compound, case, method, remark, "core-level Ti 2p3/2 binding energy (from the Fermi level, calibrated to one measured line) [eV]"
"bare, unpassivated (001) surface of the C54 polymorph of TiSi2", "surface Ti atom (bonded to 8 Si, and to Xe of the adsorbate; 0.1 Å below the adsorbate-free surface's top heavy atom) beside reacted XeF2 (split into Xe (on Ti) and 2 × F (on Ti)), adsorption density 0.64 nm⁻²", r2SCAN ΔSCF on r2SCAN+rVV10 geometries, "its lab check passed, but had no case like this; the thin slab distorts; the surface is metastable, as it has a lower form; its calibration, in a metal, may not carry over; other products may be lower", 453.70